DFT results

6H-ZnS, Si_S (site 1 of 3), 1 of 24 replaced by HSE06 (remark: doubtful: it includes the strain energy of another functional's geometry) -> substitution energy 5.1 eV
PdCu4In (F-43m), Ga_In, 1 of 4 replaced by PBEsol -> substitution energy 0.3 eV
BaSb3 (C2/m), Sn substituting for Sb (3-fold site), 1 in 24 by r2SCAN -> substitution energy 0.0 eV
AlB2-type ZrB2 (P6/mmm), Au_Zr, 1 of 8 replaced by PBEsol -> substitution energy 6.4 eV
LaPtSn (P31m), Sb_Sn, 1 of 9 replaced by optB88-vdW (remark: doubtful: it includes the strain energy of another functional's geometry) -> substitution energy 0.2 eV
L12 TaIr3 (Pm-3m), Pd_Ir, 1 of 24 replaced by r2SCAN+SOC -> substitution energy 0.7 eV
La2BiTe (R-3m), P_Te, 1 of 7 replaced by BLYP (remark: doubtful: it includes the strain energy of another functional's geometry) -> substitution energy 0.0 eV
W3VSe8 (P-6m2), I_Se (site 3 of 4), 1 of 24 replaced by r2SCAN+D3(BJ) (remark: doubtful: it includes the strain energy of another functional's geometry) -> substitution energy 1.7 eV
TiNi2ZnAl4 (I4/mmm), vanadium replacing Ti, 1 of 4 replaced by r2SCAN+SOC (remark: doubtful: it includes the strain energy of another functional's geometry) -> substitution energy 0.5 eV
Nb14VPt (P4/mmm), Ti_Nb (site 1 of 5), 1 of 28 replaced by PBEsol -> substitution energy 0.0 eV
ordered Cs1.5Rb0.5S (P-4m2), O_S, 1 of 16 replaced by r2SCAN -> substitution energy 0.9 eV
ordered MgGeP0.5As1.5 (C2), Si_Ge, 1 of 8 replaced by LDA (remark: doubtful: it includes the strain energy of another functional's geometry) -> substitution energy -0.3 eV
Cs3As2Cl9 (P-3m1), Ba_Cs (site 2 of 2), 1 of 6 replaced by MS-PBEl (remark: doubtful: it includes the strain energy of another functional's geometry) -> substitution energy -1.0 eV
ordered Sc0.875Al0.125N (P2/m), As_N (site 3 of 4), 1 of 16 replaced by r2SCAN (remark: doubtful: a reported test of magnetic order or of stability may not show what is said of it) -> substitution energy 5.0 eV
HfV3O8 (Pmmm), Bi_V (site 1 of 3), 1 of 9 replaced by r2SCAN -> substitution energy 4.9 eV
ZnAlSiN3 (P1), B_Al, 1 of 6 replaced by r2SCAN -> substitution energy 2.3 eV
Hf3Zr2TiN6 (P-3m1), O_N (site 2 of 3), 1 of 24 replaced by r2SCAN -> substitution energy -1.2 eV
Zr4NbNi5Sn5 (R3m), Cd_Sn (site 5 of 5), 1 of 15 replaced by BEEF-vdW (remark: doubtful: it includes the strain energy of another functional's geometry) -> substitution energy 1.5 eV
Pb3O4 (Pbam), Ga substituting for Pb (site 2 of 2), 1 in 12 by HSE06 (remark: doubtful: it includes the strain energy of another functional's geometry) -> substitution energy -0.4 eV
1T-ZrTe2, Sc_Zr, 1 of 9 replaced by HSE06+D3(BJ) (remark: doubtful: it includes the strain energy of another functional's geometry) -> substitution energy -0.4 eV
Sc5P4O (I4), La_Sc (13-fold site), 1 of 15 replaced by vdW-DF (remark: doubtful: it includes the strain energy of another functional's geometry) -> substitution energy 0.6 eV
ScAg2GaS4 (I-4), Pb_Ga, 1 of 5 replaced by r2SCAN+rVV10 -> substitution energy 1.9 eV
Sr2Rh4BiSb3 (C222), Cd substituting for Sb (5-fold site), 1 in 9 by SG4 (remark: doubtful: it includes the strain energy of another functional's geometry) -> substitution energy 1.7 eV
CuMn2Sn2 (P2/c), Sb_Sn (6-fold site), 1 of 12 replaced by r2SCAN -> substitution energy -0.1 eV
GeCr2VSe6 (R3), Bi_Ge, 1 of 4 replaced by HSE06 (remark: doubtful: it includes the strain energy of another functional's geometry) -> substitution energy 0.0 eV
SnZrCl6 (R-3), Sb_Sn, 1 of 4 replaced by PBEsol (remark: doubtful) -> substitution energy 1.9 eV
delafossite CuAlO2 (R-3m), As_O, 1 of 14 replaced by r2SCAN -> substitution energy 8.9 eV
Ba2Nb5O9 (P4/mmm), Ta substituting for Nb (5-fold site), 1 in 10 by r2SCAN+SOC (remark: doubtful: it includes the strain energy of another functional's geometry) -> substitution energy 0.0 eV
Ba2SrGa (P4/mmm), Rb_Ba, 1 of 16 replaced by r2SCAN -> substitution energy 0.9 eV
ZrHg (P4/mmm), Ta_Zr, 1 of 16 replaced by vdW-DF (remark: doubtful: it includes the strain energy of another functional's geometry) -> substitution energy 1.2 eV
ZnIn2SnAs4 (I-42m), Ga_Zn, 1 of 4 replaced by r2SCAN+SOC (remark: doubtful: it includes the strain energy of another functional's geometry) -> substitution energy 0.5 eV
WNi7 (P-6m2), Fe_Ni (site 2 of 3), 1 of 21 replaced by MACE-MPA-0 (machine-learned potential) -> substitution energy 0.1 eV